Computed values

GaAl6BN8 in F-43m, no. 216
functional: r²SCAN
E_f: -1.4 eV/atom

ordered Hf0.5Zr0.5TaV2Ge2 in I4mm, no. 107
functional: MACE-MPA-0 (machine-learned potential)
E_f: -0.5 eV/atom